DFT results

With r2SCAN meta-GGA, we obtain for TiIn2O5 (Pnma) a clamped-ion permittivity ε∞ computed with the r2SCAN functional of 4.97.

With DFT (PBEsol), we obtain for anti-Th3P4-type La4Sb3 a modulus of elasticity in shear of 31 GPa and a Young modulus of 80 GPa.